First-principles data

Rb₂PuO₂F₄ [C2/m] by r²SCAN => site moments (Pu) 1.65 μB, site moments (O) -0.10 μB
Sc₂PtZn₂ [Cmmm] by r²SCAN => unscreened plasma energy of free electrons 4.97 eV, least unscreened plasma energy over polarisations 3.55 eV, lowest plasmon 12.45 eV, plasmonic quality −ε1/ε2 at 633 nm 0.41, sunlight absorbed by an opaque piece 40 %, daylight through a 10 nm film 37 %